Compound & System & Functional & Remark & Result \\
\hline
an O vacancy near the interface of amorphous Al2O3 on monolayer WSe2 & 5.8 Å into the amorphous Al2O3 from interface 1, at a site bonded to 4 Al & HSE06+D3(BJ) & one site in one model; an unsure charge correction; a lower structure may be missing; this method missed its lab check & effective correlation energy U (charge +1) -1.43 eV \\
substitutional N on an O site near the amorphous Al2O3/amorphous InGa3Zn2O8 interface & site with 1 Al, 1 Ga and 1 Zn neighbors in amorphous InGa3Zn2O8, 0.2 Å away from interface 1 & TASK & one site in one model; a nearby site is lower; a lower state of another sort isn't counted; includes a wider rearrangement of the stack; not converged with the cell's size; the same calculation in HSE06 missed its lab check & effective correlation energy U (charge +3) 1.12 eV; effective correlation energy U (charge +2) 0.04 eV \\
interstitial carbon near the interfaces of SiO2 on the polar basal faces of 4H-SiC & 6.1 Å inside 4H-SiC at interface 2 with SiO2 (C face, (000-1)), bonds to 1 C plus 2 Si in the +2 charge state and to 4 Si in the -2 charge state & TASK & one site in one model; a lower state of another sort isn't counted; the defect moves or rebonds away from this site; its depth differs with its charge; the same calculation in HSE06 missed its lab check & effective correlation energy U (charge -1) -0.07 eV \\
oxygen interstitial near the interface between monoclinic HfO2(001) and amorphous SiO2 & 0.1 Å from interface 1 on the monoclinic HfO2 side, bound to 1 O in charge state +2 and 2 Si in charge state -2 & HISS & one site in one model; includes a wider rearrangement of the stack; the defect moves or rebonds away from this site; not converged with the cell's size; its depth differs with its charge; the same calculation in HSE06 missed its lab check & effective correlation energy U (charge +1) -1.31 eV; effective correlation energy U (charge 0) 0.59 eV; effective correlation energy U (charge -1) 0.31 eV \\